formula	symmetry	case	method	result
Sr2RhO4	I4/mmm	(001) surface	r2SCAN	E$_{vac}$ − E$_{F}$ 3.2 eV
Ba(BF4)2	C2/m	-	rev-vdW-DF2	density ρ 3.68 g/cm3; energy relative to competing phases -75 meV/atom